Crystal; Space group; System; Method; Result; lab value
InAlP₂; Pna2₁; -; r2SCAN meta-GGA; "ρ 3.69 g/cm3; energy above the convex hull of competing phases 3 meV/atom; cohesion energy 3.75 eV per atom"; -
Li₅Ni₃N₃; P6̄2m; -; r2SCAN meta-GGA; "ρ 3.36 g/cm3; cohesion energy 3.70 eV per atom; density of states at the Fermi energy 0.30 per eV per atom"; -
MnS2; Fd-3m; -; r2SCAN+rVV10; "ρ 3.63 g/cm3; energy above the convex hull of competing phases -53 meV/atom; cohesion energy 4.00 eV per atom; density of states at the Fermi energy 0.04 per eV per atom"; MnS2 (hauerite, Pa-3): density = 3.48 g/cm³ (from X-ray cell)
(C₅H₆S₄Br)₂(Br₂)(Br₃)₂; P1̄; -; r2SCAN+D4; "ρ 2.68 g/cm3; energy above the convex hull of competing phases 148 meV/atom"; -
HgMnS2; R3m; -; r2SCAN meta-GGA; "ρ 5.61 g/cm3; energy above the convex hull of competing phases 36 meV/atom; cohesion energy 3.04 eV per atom"; -
TmCoNi3B4; P21/m; no spin; DFT (PBE); "ρ 8.44 g/cm3; density of states at the Fermi energy 0.56 per eV per atom"; -
FePSe; P2₁/c; -; r2SCAN meta-GGA; "ρ 6.36 g/cm3; energy above the convex hull of competing phases 105 meV/atom; cohesion energy 3.79 eV per atom"; density = 6.2 g/cm³ (arsenopyrite type, 298 K, X-ray density)
Al₃B₂P₅O₂₀; P2₁; -; r2SCAN meta-GGA; "ρ 2.46 g/cm3; energy above the convex hull of competing phases 18 meV/atom; cohesion energy 5.92 eV per atom"; -